Simulation summary

According to r2SCAN, Y5Au2Bi in I4/mcm has a number of interstitial electrons per formula unit of 0.24.
At the r2SCAN with HSE06 band edges level, Mn on Bi's site in Ba2LaBiO6 in C2/m (in the growth that favours it most) (remark: further charges may be stable) shows a midgap formation energy of 1.42 eV.
According to r2SCAN, the Mössbauer hyperfine parameters of 193Ir in strontium zinc iridium oxide SrZnIrO₅ in No. 15 has an iridium quadrupole splitting Δ of 1.98 mm/s, a principal EFG component Vzz at the Ir site of 12.7 ×10²¹ V/m² and a quadrupole asymmetry parameter for iridium of 0.28.
According to r2SCAN, the Mössbauer hyperfine parameters of 189Os in gallium osmium oxide GaOsO₄ in No. 109 has a Mössbauer quadrupole coupling of osmium of -7.09 mm/s, a principal EFG component Vzz at the Os site of -9.96 ×10²¹ V/m² and a quadrupole asymmetry parameter for osmium of 0.80.
According to r2SCAN+rVV10, the 193Ir Mössbauer spectrum of IrTe8I5 in P-1 has an iridium quadrupole splitting Δ of 0.66 mm/s, a principal EFG component Vzz at the Ir site of 3.99 ×10²¹ V/m² and a quadrupole asymmetry parameter for iridium of 0.67.
At the r2SCAN level, the Sc-Mg-Ir-Zn compound Sc₄MgIr₂Zn in No. 166 shows a magnitude of the Ir quadrupole coupling constant of 35.1 MHz and a highest ν_NQR(Ir) of 17.6 MHz.
According to r2SCAN+rVV10, the Mössbauer hyperfine parameters of 197Au in La₄AuPTe₂ in No. 10 has a gold quadrupole splitting Δ of -2.19 mm/s, a principal EFG component Vzz at the Au site of -20.1 ×10²¹ V/m² and a quadrupole asymmetry parameter for gold of 0.41.
At the r2SCAN + spin-orbit coupling level, the cobalt nickel germanide Co₂NiGe in No. 123 shows a magnetocrystalline anisotropy coefficient of -1.59 MJ/m³ and a magnetocrystalline anisotropy (MCA) of -0.23 meV per magnetic atom.
According to r2SCAN, CuCd2GaS4 in Cm has a √⟨u_a²⟩ of Cu at 298 K of 0.146 Å, a root-mean-square displacement of copper atoms along b at 298 K of 0.136 Å, a square root of the c-axis mean-square displacement (MSD) of Cu at 298 K of 0.164 Å, a √⟨u_a²⟩ of Cd at 298 K of 0.127 Å, a root-mean-square displacement of cadmium atoms along b at 298 K of 0.133 Å and a square root of the c-axis mean-square displacement (MSD) of Cd at 298 K of 0.136 Å.
According to r2SCAN, La4RuSb in P21/m has a magnitude of the Sb quadrupole coupling constant of 65.3 MHz and a highest ν_NQR(Sb) of 19.3 MHz.
According to r2SCAN with HSE06 band edges, a substitutional F impurity at the O site in scheelite lutetium orthoniobate in No. 88 (in the growth that favours it most) (remark: further charges may be stable) has a midgap formation energy of -0.51 eV.
According to r2SCAN + spin-orbit coupling, TaFe4B2 in Cmmm has a magnetocrystalline anisotropy coefficient of 0.47 MJ/m³, a magnetocrystalline anisotropy (MCA) of 0.054 meV per magnetic atom, a magnetocrystalline anisotropy field μ₀H_A of 0.79 T, a magnetic hardness parameter κ of 0.52 and a theoretical limit of the magnetic energy product (BH)_max of 437 kJ/m³.
According to GW (G0W0 from r2SCAN), the silver copper gallium oxide AgCuGa₂O₄ in No. 187 has a calculated energy band gap of 1.63 eV.
At the r2SCAN level, the La-Ti-Nb-Ir compound LaTiNbIr₂ in No. 119 shows a principal EFG component Vzz at the Ir site of -25.2 ×10²¹ V/m², a quadrupole asymmetry parameter for iridium of 0.15, a magnitude of the Ir quadrupole coupling constant of 498 MHz and a highest ν_NQR(Ir) of 250 MHz.
According to r2SCAN+rVV10 and r2SCAN, LiGa(NH₂)₄ in No. 4 has a polaronic hole mass of 7.6 m_e.
According to r2SCAN with HSE06 band edges, a substitutional La impurity at the Ba site in Ba₄B₂ON₄ in No. 64 (site 8f at 0 0.19 0.31, in the growth that favours it most) (remark: further charges may be stable) has a formation energy at the VBM for charge state +1 of -2.33 eV.
According to r2SCAN+rVV10, AgCuIn₂Te₂Se₂ in No. 5 has a √⟨u²⟩ per Cartesian component for Ag at 0 K of 0.054 Å, a √⟨u²⟩ per Cartesian component for Cu at 0 K of 0.056 Å, a √⟨u²⟩ per Cartesian component for In at 0 K of 0.044 Å, a √⟨u²⟩ per Cartesian component for Te at 0 K of 0.042 Å and a √⟨u²⟩ per Cartesian component for Se at 0 K of 0.046 Å.
According to HSE06, a substitutional Cr impurity at the Al site in O₀.₆₃₆₄Zr₀.₁₈₁₈Al₀.₁₈₁₈ glass (mean over sites) (remark: this method missed its lab check; a learned potential made the glass) has a vertical defect level above Ev, charge state 0 to -1 of 5.08 eV, an energy separation from the vertical 0 → -1 level up to the conduction band edge of 0.22 eV, a vertical defect level above Ev, charge state -1 to 0 of 2.10 eV and an energy separation from the vertical -1 → 0 level up to the conduction band edge of 3.18 eV.
At the r2SCAN level, the 197Au Mössbauer spectrum of Mg8IrAu2 in C2/m shows a gold quadrupole splitting Δ of 1.42 mm/s, a principal EFG component Vzz at the Au site of 12.7 ×10²¹ V/m² and a quadrupole asymmetry parameter for gold of 0.55.
According to r2SCAN with HSE06 band edges, a substitutional Mn impurity at the Cu site in CaCuSF in No. 129 (in the growth that favours it most) has a midgap formation energy of 1.35 eV.
At the r2SCAN+rVV10 level, vanadium dioxide fluoride in No. 62 shows a √⟨u_a²⟩ of V at 298 K of 0.085 Å, a root-mean-square displacement of vanadium atoms along b at 298 K of 0.067 Å, a square root of the c-axis mean-square displacement (MSD) of V at 298 K of 0.098 Å, a √⟨u_a²⟩ of O at 298 K of 0.108 Å, a root-mean-square displacement of oxygen atoms along b at 298 K of 0.092 Å and a square root of the c-axis mean-square displacement (MSD) of O at 298 K of 0.110 Å.
According to r2SCAN, ScAsS in No. 129 has a daylight transmission at 10 nm thickness of 31 %.
At the HSE06 level, amorphous Sb22S53.8Se24.2 (remark: a learned potential made the glass; the network and its density may be an artifact of the potential) shows a calculated electronic gap not counting tail states of 2.294 eV.
According to r2SCAN + spin-orbit coupling, p-type transport in Bi₂Ge₃Te₆ in No. 166 (remark: The undoped crystal's own electrons and holes change the coefficient by 10 μV/K or more up to 10¹⁸ per cm³ at 300 K, up to 10²⁰ at 600 K and up to 10²⁰ at 900 K, and the second set's often at heavier doping and lower temperature too. Those values hang on the gap, and on giving electrons and holes the same relaxation time. r2SCAN usually makes a gap too narrow. HSE06 gives these bands a gap of 0.19 eV) has an absolute Seebeck coefficient S(T = 300 K) at doping level N = 1e+21 cm⁻³ of 40 μV K⁻¹.